First-principles data

Task: estimate the r2SCAN result for interstitial hydrogen close to the interface of o-HfO2(100) with amorphous SiO2 (0.9 Å into the amorphous SiO2 from interface 1, bonded to 1 O at charge +1, bonded to 1 Si at charge -1, Fermi level at the VBM of orthorhombic HfO2, against H2 molecules) (remark: one site in one model; not checked against measurements).
Answer: E_form(q = +1) -2.86 eV and E_form(q = -1) 3.40 eV

Q: What does optB88-vdW//rev-vdW-DF2 give for CH2CHCHCH on Rh(100) (remark: the same calculation in rev-vdW-DF2 missed its lab check)?
A: The formation energy (reference species: CH4(g), H2(g)) is 2.64 eV.

Q: What does rev-vdW-DF2 give for Al(CH3)2Cl2 adsorbed on Al-terminated D023-ZrAl3(110) (remark: this method missed its lab check)?
A: The formation energy relative to Al(s), CH4(g), HCl(g) and H2(g) is -2.75 eV.

Task: estimate the optB88-vdW//rev-vdW-DF2 result for CH3CHOH adsorbed on Ru(0001) precovered with 11.8 F per nm² (1.02 nm² cell) (remark: the same calculation in rev-vdW-DF2 missed its lab check on clean surfaces; includes a transfer of charge that depends on the cell, and is probably overstated).
Answer: energy of formation from CH4(g), H2O(g) and H2(g) 0.42 eV

Task: estimate the optB88-vdW//rev-vdW-DF2 result for Ni(CH3)Cl on Al-terminated Ni2Al3(10-11) (remark: the same calculation in rev-vdW-DF2 missed its lab check).
Answer: formation energy relative to Ni(s), CH4(g), HCl(g) and H2(g) -2.23 eV

Q: What does RPBE//rev-vdW-DF2 give for Ni(cyclo[CCHCHCHCH])(CH2CHCH2)/NiAl(100) (Al-terminated) (remark: the same calculation in rev-vdW-DF2 missed its lab check; an adsorbate's ring lies on the surface, and has nearly left its metal)?
A: The formation energy (reference species: Ni(s), CH4(g), H2(g)) is 8.54 eV.

Q: What does optB88-vdW//rev-vdW-DF2 give for Ir(cyclo[CH2CH2CHCHCH2CHCHCH])(MeCp) adsorbed on Ir(100) (remark: the same calculation in rev-vdW-DF2 missed its lab check; an adsorbate's ring lies on the surface, and has nearly left its metal; close to its periodic image, so may depend on the cell's size)?
A: The formation energy (reference species: Ir(s), CH4(g), H2(g)) is 10.52 eV.

Task: estimate the RPBE//rev-vdW-DF2 result for Cu(P(CH3)3) adsorbed on Al-terminated θ-CuAl2(001) precovered with 10.9 Al per nm² (1.83 nm² cell) (remark: the same calculation in rev-vdW-DF2 missed its lab check on clean surfaces).
Answer: formation energy relative to Cu(s), CH4(g), PH3(g) and H2(g) 0.52 eV

Task: estimate the HISS result for the O interstitial at the SiO2/Si0.5Ge0.5(001) interface (Si0.5Ge0.5 strained to Si) (3.7 Å into the amorphous SiO2 from interface 2, bonded to 1 O + 1 Si at charge 0, bonded to 2 Si at charge -2, Fermi level at the VBM of Si0.5Ge0.5, against O2 molecules) (remark: one site in one model; its depth differs with its charge; not checked against measurements).
Answer: E_form(q = -1) 1.21 eV

Task: estimate the HISS result for iron on the indium site near the interface of a-HfO2 on a-In3GaZn2O8 (0.7 Å into the amorphous In3GaZn2O8 from interface 2, at a site bonded to 6 O, Fermi level at the VBM of amorphous In3GaZn2O8, against bcc Fe and tetragonal In) (remark: one site in one model; a hybrid's energy for a metal is a doubtful reference; not checked against measurements).
Answer: E_form(q = 0) -0.02 eV and E_form(q = -1) 2.93 eV

Q: What does HSE06 give for interstitial H defect near the a-SiO2/β-Ga2O3 interface with (010) orientation (3.4 Å into the amorphous SiO2 from interface 1, bonded to 1 O at charge +1, bonded to 1 Si at charge -1, Fermi level at the VBM of β-Ga2O3, against H2 molecules) (remark: one site in one model; not checked against measurements)?
A: The E_form(q = 0) is 2.27 eV.

Task: estimate the HISS result for C on Si's site near the interface of SiO2 on 4H-SiC(11-20) (6.8 Å into the 4H-SiC from interface 1, at a site bonded to 4 C, Fermi level at the VBM of 4H-SiC, against graphite and Si) (remark: one site in one model; not checked against measurements).
Answer: E_form(q = 0) 4.14 eV

Q: What does rev-vdW-DF2 give for BH2/Mo(321) with 1.8 acac nm⁻² preadsorbed (1.67 nm² cell, acac: acetylacetonate) (remark: this method missed its lab check on clean surfaces; the layer has a lower arrangement that the search missed)?
A: The formation energy (reference species: BH3(g), H2(g)) is -2.79 eV.

Q: What does HSE06 give for the carbon interstitial (C_i) in the vicinity of the Al2O3–4H-SiC(0001) interface (1.7 Å into the amorphous Al2O3 from interface 2, the C face, (000-1), of 4H-SiC against Al2O3, bonded to 1 Al + 2 O at charge 0, bonded to 2 Al + 1 O at charge -4, Fermi level at the VBM of 4H-SiC, against graphite) (remark: one site in one model; includes a wider rearrangement of the stack; involves a charge that breaks a bond of the interface's own; the defect moves or rebonds away from this site; not converged with the cell's size; not checked against measurements)?
A: The E_form(q = -2) is 4.56 eV, the E_form(q = -3) is 7.77 eV and the E_form(q = -4) is 9.80 eV.

Q: What does r²SCAN+rVV10//rev-vdW-DF2 give for SiCl2I adsorbed on Sc/Si-terminated ScSi(010) (axes c < a < b) (remark: the same calculation in rev-vdW-DF2 missed its lab check)?
A: The ΔE_f [HCl(g)/SiH4(g)/HI(g)/H2(g) reference] is -4.98 eV.

Q: What does optB88-vdW//rev-vdW-DF2 give for Al(CH3)2 adsorbed on Al-terminated RuAl(100) precovered with 2.5 Me-amd per nm² (1.61 nm² cell, Me-amd: N,N'-dimethylacetamidinate) (remark: the same calculation in rev-vdW-DF2 missed its lab check on clean surfaces)?
A: The formation energy (reference species: Al(s), CH4(g), H2(g)) is 0.86 eV.

Task: estimate the rev-vdW-DF2 result for CF on Pt(111) (remark: this method missed its lab check).
Answer: energy of formation from CH4(g), HF(g) and H2(g) 1.14 eV

Task: estimate the HISS result for an O vacancy near the interface of amorphous HfO2 on amorphous In2O3 (1.0 Å into the amorphous HfO2 from interface 1, at a site bonded to 3 Hf + 1 In, Fermi level at the VBM of amorphous In2O3, against O2 molecules) (remark: one site in one model; not converged with the cell's size; not checked against measurements).
Answer: E_form(q = +1) 1.76 eV

Task: estimate the HISS result for Zr on Al's site near the interface of amorphous ZrO2 on amorphous Al2O3 (0.8 Å into the amorphous Al2O3 from interface 1, at a site bonded to 5 O, Fermi level at the VBM of amorphous ZrO2, against hcp Zr and fcc Al) (remark: one site in one model; includes a wider rearrangement of the stack; not converged with the cell's size; a hybrid's energy for a metal is a doubtful reference; not checked against measurements).
Answer: E_form(q = +1) -4.04 eV, E_form(q = 0) 0.79 eV and E_form(q = -1) 6.00 eV

Task: estimate the DD-PBE0 result for H interstitial in amorphous In-Sn-O (In:Sn = 9:1) (mean over sites, Fermi level at the conduction band minimum, against ½H2) (remark: a learned potential made the glass; not checked against measurements).
Answer: E_form, charge state +1 -1.00 eV and q = -1 formation energy (hydride-only data for q = -1) 1.49 eV

Q: What does RPBE//rev-vdW-DF2 give for H* on I-precovered, Al/Rh-terminated RhAl(110) (4.9 I/nm²) (1.01 nm² cell) (remark: the same calculation in rev-vdW-DF2 missed its lab check on clean surfaces)?
A: The E_f [reference species: H2(g)] is -0.20 eV and the adsorption energy penalty vs. the clean surface (positive = weaker binding) is 0.16 eV.

Q: What does r2SCAN give for magnesium on the gallium site near the interface of a-HfO2 on a-InGa3Zn2O8 (0.5 Å into the amorphous InGa3Zn2O8 from interface 2, at a site bonded to 4 O, Fermi level at the VBM of amorphous InGa3Zn2O8, against hcp Mg and α-Ga) (remark: one site in one model; not checked against measurements)?
A: The E_form(q = +1) is -0.83 eV, the E_form(q = 0) is -0.16 eV and the E_form(q = -1) is 0.08 eV.

Q: What does r2SCAN give for a-La2O3/a-HfO2 interface with a nearby oxygen vacancy (5.4 Å into the amorphous HfO2 from interface 1, at a site bonded to 3 Hf, Fermi level at the VBM of amorphous La2O3, against O2 molecules) (remark: one site in one model; the carrier is trapped on other atoms nearby; not checked against measurements)?
A: The E_form(q = -1) is 9.96 eV.

Q: What does HSE06 give for Cl on O's site in amorphous In2O3 (mean over 4 sites with 3 In around the defect's anion, Fermi level at the conduction band minimum, against ½Cl2 and ½O2) (remark: a learned potential made the glass; not checked against measurements; some sites trap no further electrons)?
A: The E_form, charge state +1 is 1.02 eV.